DFT results

RaPdCl6 (space group R-3m) was studied in BEEF-vdW, where its lowest Γ-point phonon frequency excluding acoustic modes (imaginary reported as negative) equals -34.81 1/cm.
Within PBEsol, Sr2CoO3H (space group Immm, no. 71) is found to have a lowest Γ-point phonon frequency excluding acoustic modes (imaginary reported as negative) of 128.3 1/cm.
Within PBEsol, AgCd5 intermetallic (space group P4/mmm, no. 123) is found to have a lowest Γ-point phonon frequency excluding acoustic modes (imaginary reported as negative) of 28.88 1/cm.
rock-salt scandium(III) nitride (-0.5% (001) biaxial strain) was studied in r²SCAN, where its lowest Γ-point phonon frequency excluding acoustic modes (imaginary reported as negative) equals 293.9 1/cm.
Within rVV10, CO2 (carbon dioxide) (space group Pbcn, no. 60) is found to have a lowest Γ-point phonon frequency excluding acoustic modes (imaginary reported as negative) of -33.09 1/cm.
Within PBEsol, Fe3Pd2Ni intermetallic (space group Imma, no. 74) is found to have a lowest Γ-point phonon frequency excluding acoustic modes (imaginary reported as negative) of 113.6 1/cm.
Within r²SCAN, Mg3Hg3Se5Te (space group P3m1, no. 156) is found to have a lowest Γ-point phonon frequency excluding acoustic modes (imaginary reported as negative) of 16.16 1/cm.
Within PET-OMat-S (machine-learned potential), platinum nickel silicide (Pt2NiSi3) (space group R3m, no. 160) is found to have a lowest Γ-point phonon frequency excluding acoustic modes (imaginary reported as negative) of 54.88 1/cm.
indium gallium phosphide (In3GaP4) (space group Amm2, no. 38) (+2.25% (001) biaxial strain) was studied in PET-OMat-S (machine-learned potential), where its lowest Γ-point phonon frequency excluding acoustic modes (imaginary reported as negative) equals 53.87 1/cm.
CuPt-ordered Ga2PAs (space group R3m) (at 1 GPa) was studied in CHGNet 0.3.0 (machine-learned potential), where its lowest Γ-point phonon frequency excluding acoustic modes (imaginary reported as negative) equals 52.55 1/cm.
Within HSE06, Zr6SiAs2 (space group P-62m, no. 189) is found to have a lowest Γ-point phonon frequency excluding acoustic modes (imaginary reported as negative) of 114.7 1/cm.
La4SnPTe2 (space group P2/m, no. 10) was studied in MACE-MPA-0 (machine-learned potential), where its lowest Γ-point phonon frequency excluding acoustic modes (imaginary reported as negative) equals 59.57 1/cm.
CsRb3S2 (space group P-4m2) was studied in SevenNet-0 (machine-learned potential), where its lowest Γ-point phonon frequency excluding acoustic modes (imaginary reported as negative) equals 27.50 1/cm.
PdAuSn4 intermetallic (space group P4/mmm, no. 123) was studied in r²SCAN, where its lowest Γ-point phonon frequency excluding acoustic modes (imaginary reported as negative) equals 43.10 1/cm.
Within PBEsol, As2O2Se (space group I4/mmm) is found to have a lowest Γ-point phonon frequency excluding acoustic modes (imaginary reported as negative) of -185.1 1/cm.
Ga2BN3 (space group Imm2) (at 2.5 GPa) was studied in MACE-MPA-0 (machine-learned potential), where its lowest Γ-point phonon frequency excluding acoustic modes (imaginary reported as negative) equals 157.5 1/cm.
Mn2Co2PdPt5Ni6 (space group Fmm2, no. 42) was studied in PET-OMat-S (machine-learned potential), where its lowest Γ-point phonon frequency excluding acoustic modes (imaginary reported as negative) equals 59.63 1/cm.
yttrium carbide (Y3C2) (space group R-3m, no. 166) was studied in HSE06, where its lowest Γ-point phonon frequency excluding acoustic modes (imaginary reported as negative) equals 81.84 1/cm.
cesium cadmium titanium oxide (Cs2CdTiO4) (space group I-4, no. 82) was studied in PBEsol, where its lowest Γ-point phonon frequency excluding acoustic modes (imaginary reported as negative) equals 37.87 1/cm, its average ε_∞ equals 3.697, its static refractive index n(0) averaged over directions equals 1.923 and its optical birefringence (extraordinary minus ordinary) equals -0.049.
Within SevenNet-l3i5 (machine-learned potential), CsSrCaO6Br (space group R3, no. 146) is found to have a lowest Γ-point phonon frequency excluding acoustic modes (imaginary reported as negative) of 61.75 1/cm.
Within PET-OMat-S (machine-learned potential), IrPd3Ge2Si2 (space group P4mm, no. 99) is found to have a lowest Γ-point phonon frequency excluding acoustic modes (imaginary reported as negative) of 70.86 1/cm.
Within EAM (force field), CoAgAl intermetallic (space group P3m1, no. 156) is found to have a lowest Γ-point phonon frequency excluding acoustic modes (imaginary reported as negative) of 48.16 1/cm.
Within PET-MAD-S 1.6 (machine-learned potential), Hf3Pd2Sn3 intermetallic (space group P-62m, no. 189) is found to have a lowest Γ-point phonon frequency excluding acoustic modes (imaginary reported as negative) of 66.73 1/cm.
Within SevenNet-l3i5+D3(BJ) (machine-learned potential), K2Ge2H4ICl (space group Pm, no. 6) (remark: doubtful: it relaxed to a cell whose proportions differ from the given one's by over 8%) is found to have a lowest Γ-point phonon frequency excluding acoustic modes (imaginary reported as negative) of 32.07 1/cm.